First-principles data

Task: estimate the r2SCAN ΔSCF result for an In atom (neighbours O at 2.00, 2.13 and 2.15 Å; H at 1.73 Å; nearest metal Zn at 3.29 Å; 1.73 Å from the defect) at an O vacancy with one H 3.5 Å away (charge -1; as H on metal; the missing O was bonded to 3 In and 1 Zn; the metals nearest to the vacant site are Zn at 1.5 Å, Zn at 1.7 Å, Zn at 1.8 Å, Zn at 2.4 Å and Zn at 3.2 Å) in non-crystalline InGaZnO₄ (remark: not checked against measurements; a learned potential made the glass; metals trap two of the electrons, and in HSE06 such forms are almost never as stable as charge +1; includes a lasting rearrangement of the glass; without the cell's charged background, about 0.2 eV higher per unit of positive charge).
Answer: In 3d core-level binding energy shift relative to the In average in the defect-free film -0.14 eV

Q: What does PBEsol ΔSCF on r2SCAN geometries give for the complex formed by a Li atom occupying a Zn lattice site and an In atom occupying a Zn lattice site in zincblende ZnSe (space group F4̄3m, cubic) (charge 0, atom: In with 4 Se at 2.55 to 2.60 Å, part of the defect) (remark: such values missed their lab check, which had only other elements)?
A: The In 3d BE shift referenced to the indium-on-zinc defect with charge +1 is -0.35 eV.

Q: What does HSE06 ΔSCF on r2SCAN geometries give for an In atom (with a share of the trapped electrons; neighbours O at 2.07, 2.15, 2.26, 2.33 and 2.37 Å; nearest metal In at 2.89 Å; 4.11 Å from the defect) at interstitial H (charge -1; as a hydroxyl; nearest metals In at 2.5 Å, In at 2.5 Å, In at 2.6 Å, In at 2.9 Å and In at 2.9 Å) in amorphous In-Zn mixed oxide with a molar In-to-Zn ratio of 5:1 (remark: not checked against measurements; a learned potential made the glass; the structure isn't a minimum in HSE06; it may ionize in a larger cell; metals trap two of the electrons, and in HSE06 such forms are almost never as stable as charge +1; includes a lasting rearrangement of the glass; without the cell's charged background, about 0.2 eV higher per unit of positive charge)?
A: The In 3d core-level binding energy shift relative to the In average in the defect-free film is -0.58 eV.

Task: estimate the HSE06 ΔSCF on r2SCAN geometries result for an In atom (with a share of the trapped electrons; neighbours O at 2.15, 2.22, 2.23 and 2.39 Å; nearest metal Zn at 2.69 Å; 3.71 Å from the defect) at an O vacancy (charge 0; the missing O was bonded to 3 In and 1 Zn; nearest metals In at 2.2 Å, In at 2.3 Å, Zn at 2.4 Å, Zn at 3.2 Å and Zn at 3.2 Å) in amorphous 2:1:3 indium-gallium-zinc oxide (remark: not checked against measurements; a learned potential made the glass; it may ionize in a larger cell; includes a lasting rearrangement of the glass).
Answer: In 3d core-level binding energy shift relative to the In average in the defect-free film -0.78 eV

Task: estimate the PBEsol ΔSCF on HSE06 geometries result for an added In atom (bonded to 5 O at 2.02 to 2.22 Å; 0.6 Å into the amorphous HfO2 from the interface) at In on Hf's site (charge +1; 0.6 Å into the amorphous HfO2 from the interface) in a stack of amorphous InGaZn₄O₇ capped with amorphous HfO₂ (remark: atoms' shifts narrowly missed their lab check; one small model of the interface; includes a wider rearrangement of the stack; includes this model's interface dipole).
Answer: ΔE_B(In 3d) referenced to the average line position inside the a-InGaZn₄O₇ layer without the defect -0.13 eV, initial-state In 3d CLS vs. the mean line of the defect-free a-InGaZn₄O₇ interior -0.18 eV and core-hole relaxation contribution to the In 3d chemical shift vs. the defect-free a-InGaZn₄O₇ interior average 0.05 eV

Q: What does PBEsol ΔSCF on HSE06 geometries give for an In atom (bonded to 5 O at 2.08 to 2.17 Å; 5.2 Å from the defect's centre; 1.2 Å into the amorphous InGaZnO4 from the interface) at an O vacancy with added H (charge +3; 2.4 Å into the amorphous InGaZnO4 from the interface) in a stack of amorphous SiO2 on amorphous InGaZnO4 (model 2) (remark: atoms' shifts narrowly missed their lab check; one small model of the interface; includes a wider rearrangement of the stack; an unsure alignment; atoms move off their sites; the passivant doesn't stay bonded at the defect)?
A: The ΔBE (In 3d, same atom, with defect minus without) is 0.25 eV, the initial-state component of the In 3d CLS vs. the same atom in the defect-free cell is 0.28 eV and the final-state (screening) contribution to the In 3d binding energy shift relative to the same atom in the defect-free structure is -0.03 eV.

Task: estimate the r2SCAN ΔSCF result for an In atom (with a share of the trapped electrons; neighbours O at 2.15, 2.16, 2.23 and 2.32 Å; nearest metal Ga at 2.97 Å; 1.83 Å from the defect) at an O vacancy (charge 0; the missing O was bonded to 1 In and 2 Ga; nearest metals Ga at 1.8 Å, In at 1.8 Å, Ga at 2.6 Å, Ga at 3.3 Å and Ga at 3.3 Å) in amorphous In-Ga-Zn oxide (In:Ga:Zn = 1:4:1) (remark: not checked against measurements; a learned potential made the glass).
Answer: In 3d core-level binding energy shift relative to the In average in the defect-free film -0.54 eV

Task: estimate the r2SCAN ΔSCF result for an In atom (neighbours O at 2.07, 2.08, 2.08, 2.10 and 2.63 Å; nearest metal Ga at 2.97 Å; 2.81 Å from the defect) at interstitial H (charge +1; as a hydroxyl; nearest metals Ga at 2.3 Å, Ga at 2.4 Å, In at 2.8 Å, Ga at 2.9 Å and In at 3.0 Å) in amorphous 1:2:1 indium-gallium-zinc oxide (remark: not checked against measurements; a learned potential made the glass; includes a lasting rearrangement of the glass; without the cell's charged background, about 0.2 eV higher per unit of positive charge).
Answer: In 3d core-level binding energy shift relative to the In average in the defect-free film 0.52 eV

Q: What does r2SCAN ΔSCF give for an In atom (neighbours O at 2.00, 2.03, 2.04 and 2.16 Å; nearest metal Ga at 3.07 Å; 2.23 Å from the defect) at an O vacancy (charge +2; the missing O was bonded to 4 In; nearest metals In at 2.2 Å, In at 2.5 Å, In at 2.6 Å, In at 2.7 Å and In at 3.1 Å) in amorphous 3:1:1 indium-gallium-zinc oxide (remark: not checked against measurements; a learned potential made the glass; without the cell's charged background, about 0.2 eV higher per unit of positive charge)?
A: The In 3d core-level binding energy shift relative to the In average in the defect-free film is 0.65 eV.

Task: estimate the LAK ΔSCF on r2SCAN geometries result for an In atom (with a share of the trapped electrons; neighbours O at 2.18, 2.19, 2.24 and 2.33 Å; nearest metal In at 3.14 Å; 2.86 Å from the defect) at interstitial H (charge -1; as a hydroxyl; nearest metals Zn at 2.3 Å, In at 2.5 Å, In at 2.7 Å, In at 2.8 Å and In at 2.9 Å) in amorphous In-Zn mixed oxide with a molar In-to-Zn ratio of 2:1 (remark: not checked against measurements; a learned potential made the glass; it may ionize in a larger cell; metals trap two of the electrons, and in HSE06 such forms are almost never as stable as charge +1; without the cell's charged background, about 0.2 eV higher per unit of positive charge).
Answer: In 3d core-level binding energy shift relative to the In average in the defect-free film -0.13 eV

Q: What does r2SCAN ΔSCF give for an In atom (neighbours O at 2.10, 2.10, 2.31, 2.32 and 2.48 Å; H at 1.85 Å; nearest metal In at 3.25 Å; 1.85 Å from the defect) at an O vacancy holding one H (charge +1; as H on metal; the missing O was bonded to 4 In; nearest metals In at 2.3 Å, In at 2.4 Å, In at 2.5 Å, In at 2.5 Å and In at 3.0 Å) in non-crystalline In₂O₃ (remark: not checked against measurements; a learned potential made the glass; without the cell's charged background, about 0.2 eV higher per unit of positive charge)?
A: The In 3d core-level binding energy shift relative to the In average in the defect-free film is 0.08 eV.

Task: estimate the r2SCAN ΔSCF result for an In atom (neighbours O at 2.06, 2.19, 2.22, 2.24 and 2.25 Å; H at 1.84 Å; nearest metal In at 3.02 Å; 1.84 Å from the defect) at an O vacancy holding two H (charge 0; as two H on metals; the missing O was bonded to 2 In and 2 Zn; nearest metals Zn at 1.9 Å, In at 2.4 Å, Zn at 2.6 Å, In at 2.8 Å and Zn at 3.0 Å) in amorphous In-Zn mixed oxide with a molar In-to-Zn ratio of 1:2 (remark: not checked against measurements; a learned potential made the glass).
Answer: In 3d core-level binding energy shift relative to the In average in the defect-free film -0.43 eV

Task: estimate the r2SCAN ΔSCF result for an In atom (with a share of the trapped electrons; neighbours O at 2.12, 2.22, 2.30 and 2.40 Å; nearest metal Ga at 2.75 Å; 1.8 Å from the defect) at an O vacancy (charge 0; the missing O was bonded to 1 In, 1 Ga and 1 Zn; nearest metals In at 1.8 Å, Ga at 2.0 Å, Zn at 2.2 Å, In at 3.3 Å and In at 3.5 Å) in amorphous In-Ga-Zn oxide (In:Ga:Zn = 2:3:1) (remark: not checked against measurements; a learned potential made the glass; includes a lasting rearrangement of the glass).
Answer: In 3d core-level binding energy shift relative to the In average in the defect-free film 0.07 eV

Q: What does HSE06 ΔSCF on r2SCAN geometries give for an In atom (with a share of the trapped electrons; neighbours O at 2.19, 2.23, 2.25 and 2.26 Å; nearest metal Ga at 2.61 Å; 1.61 Å from the defect) at an O vacancy (charge 0; the missing O was bonded to 1 In and 2 Ga; nearest metals In at 1.6 Å, Ga at 1.7 Å, Ga at 2.2 Å, Zn at 3.4 Å and Zn at 3.5 Å) in amorphous In-Ga-Zn oxide (In:Ga:Zn = 2:1:1) (remark: not checked against measurements; a learned potential made the glass)?
A: The In 3d core-level binding energy shift relative to the In average in the defect-free film is -0.11 eV.

Q: What does HSE06 ΔSCF on r2SCAN geometries give for an In atom (with a share of the trapped electrons; neighbours O at 2.12, 2.22 and 2.29 Å; nearest metal Ga at 2.73 Å; 1.62 Å from the defect) at an O vacancy holding one H (charge -1; as H on metal; the missing O was bonded to 2 In and 1 Ga; nearest metals Ga at 1.6 Å, In at 1.6 Å, In at 2.8 Å, Ga at 3.2 Å and Zn at 3.5 Å) in amorphous 2:1:2 indium-gallium-zinc oxide (remark: not checked against measurements; a learned potential made the glass; it may ionize in a larger cell; metals trap two of the electrons, and in HSE06 such forms are almost never as stable as charge +1; without the cell's charged background, about 0.2 eV higher per unit of positive charge)?
A: The In 3d core-level binding energy shift relative to the In average in the defect-free film is -0.32 eV.

Task: estimate the LAK ΔSCF on r2SCAN geometries result for an In atom (neighbours O at 2.12, 2.15, 2.19, 2.20 and 2.39 Å; H at 1.80 Å; nearest metal In at 3.27 Å; 1.8 Å from the defect) at interstitial H (charge -1; as H on metal; nearest metals In at 1.8 Å, In at 2.1 Å, In at 3.1 Å, Ga at 3.3 Å and Ga at 3.3 Å) in amorphous In-Ga oxide (In:Ga = 1:1) (remark: not checked against measurements; a learned potential made the glass; usually not the lowest form at this charge; includes a lasting rearrangement of the glass; without the cell's charged background, about 0.2 eV higher per unit of positive charge).
Answer: In 3d core-level binding energy shift relative to the In average in the defect-free film -0.37 eV

Q: What does HSE06 ΔSCF on r2SCAN geometries give for an In atom (neighbours O at 2.05, 2.09, 2.11, 2.16 and 2.24 Å; nearest metal In at 3.13 Å; 3.68 Å from the defect) at an O vacancy (charge +2; the missing O was bonded to 3 In and 1 Ga; nearest metals Ga at 2.0 Å, In at 2.3 Å, In at 2.4 Å, In at 2.9 Å and In at 3.5 Å) in amorphous 10:1:1 indium-gallium-zinc oxide (remark: not checked against measurements; a learned potential made the glass; includes a lasting rearrangement of the glass; without the cell's charged background, about 0.2 eV higher per unit of positive charge)?
A: The In 3d core-level binding energy shift relative to the In average in the defect-free film is 0.00 eV.

Q: What does HSE06 ΔSCF give for an In atom (bonded to 5 O at 2.09 to 2.25 Å; 2.4 Å from the defect's centre; 0.5 Å into the amorphous In3GaZn2O8 from the interface) at an O vacancy with added 2 H (charge +4; 2.1 Å into the amorphous In3GaZn2O8 from the interface) in a stack of amorphous HfO2 on amorphous In3GaZn2O8 (remark: atoms' shifts narrowly missed their lab check; one small model of the interface; includes a wider rearrangement of the stack; the passivant doesn't stay bonded at the defect)?
A: The ΔBE (In 3d, same atom, with defect minus without) is 1.43 eV.

Q: What does r2SCAN ΔSCF give for an In atom (with a share of the trapped electrons; neighbours O at 2.09, 2.18, 2.19 and 2.43 Å; nearest metal Zn at 2.64 Å; 1.78 Å from the defect) at an O vacancy with one H 3.6 Å away (charge -1; as H on metal; the missing O was bonded to 2 In, 1 Ga and 1 Zn; the metals nearest to the vacant site are Zn at 1.8 Å, In at 1.8 Å, Zn at 2.5 Å, In at 2.7 Å and In at 3.5 Å) in amorphous 4:1:1 indium-gallium-zinc oxide (remark: not checked against measurements; a learned potential made the glass; it may ionize in a larger cell; metals trap two of the electrons, and in HSE06 such forms are almost never as stable as charge +1; without the cell's charged background, about 0.2 eV higher per unit of positive charge)?
A: The In 3d core-level binding energy shift relative to the In average in the defect-free film is -0.50 eV.

Task: estimate the LAK ΔSCF on r2SCAN geometries result for an In atom (neighbours O at 2.05, 2.11, 2.14, 2.22 and 2.23 Å; nearest metal In at 3.22 Å; 2.34 Å from the defect) at an O vacancy (charge +2; the missing O was bonded to 4 In; nearest metals In at 2.2 Å, In at 2.3 Å, In at 2.3 Å, In at 2.5 Å and In at 3.6 Å) in amorphous In-Ga mixed oxide with a molar In-to-Ga ratio of 2:1 (remark: not checked against measurements; a learned potential made the glass; without the cell's charged background, about 0.2 eV higher per unit of positive charge).
Answer: In 3d core-level binding energy shift relative to the In average in the defect-free film 0.38 eV

Q: What does r2SCAN ΔSCF give for an In atom (neighbours O at 2.16, 2.17, 2.20, 2.27, 2.33 and 2.33 Å; nearest metal In at 3.31 Å; 2.8 Å from the defect) at interstitial H (charge +1; as a hydroxyl; nearest metals In at 2.7 Å, In at 2.7 Å, In at 2.8 Å, Ga at 3.1 Å and In at 3.5 Å) in amorphous In-Ga mixed oxide with a molar In-to-Ga ratio of 3:1 (remark: not checked against measurements; a learned potential made the glass; without the cell's charged background, about 0.2 eV higher per unit of positive charge)?
A: The In 3d core-level binding energy shift relative to the In average in the defect-free film is 0.61 eV.

Task: estimate the LAK ΔSCF on r2SCAN geometries result for an In atom (with a share of the trapped electrons; neighbours O at 2.09, 2.17, 2.17, 2.23 and 2.35 Å; nearest metal Ga at 2.73 Å; 4.86 Å from the defect) at interstitial H (charge -1; as a hydroxyl; nearest metals Ga at 2.4 Å, Ga at 2.5 Å, Ga at 2.5 Å, In at 2.9 Å and Ga at 3.2 Å) in amorphous In-Ga mixed oxide with a molar In-to-Ga ratio of 1:2 (remark: not checked against measurements; a learned potential made the glass; metals trap two of the electrons, and in HSE06 such forms are almost never as stable as charge +1; without the cell's charged background, about 0.2 eV higher per unit of positive charge).
Answer: In 3d core-level binding energy shift relative to the In average in the defect-free film -0.77 eV

Task: estimate the r2SCAN ΔSCF result for an In atom (neighbours O at 2.10, 2.11, 2.12, 2.15 and 2.17 Å; nearest metal Zn at 3.09 Å; 2.48 Å from the defect) at an O vacancy (charge +2; the missing O was bonded to 3 In and 1 Zn; nearest metals In at 2.0 Å, Zn at 2.2 Å, In at 2.4 Å, In at 2.5 Å and In at 3.5 Å) in amorphous In-Zn mixed oxide with a molar In-to-Zn ratio of 1:1 (remark: not checked against measurements; a learned potential made the glass; without the cell's charged background, about 0.2 eV higher per unit of positive charge).
Answer: In 3d core-level binding energy shift relative to the In average in the defect-free film 0.49 eV

Q: What does LAK ΔSCF on r2SCAN geometries give for an In atom (neighbours O at 2.05, 2.07, 2.14, 2.16 and 2.28 Å; nearest metal Ga at 2.85 Å; 2.43 Å from the defect) at an O vacancy (charge +2; the missing O was bonded to 4 In; nearest metals In at 2.4 Å, In at 2.4 Å, In at 2.6 Å, In at 2.7 Å and Ga at 3.3 Å) in amorphous 3:2:1 indium-gallium-zinc oxide (remark: not checked against measurements; a learned potential made the glass; includes a lasting rearrangement of the glass; without the cell's charged background, about 0.2 eV higher per unit of positive charge)?
A: The In 3d core-level binding energy shift relative to the In average in the defect-free film is 0.37 eV.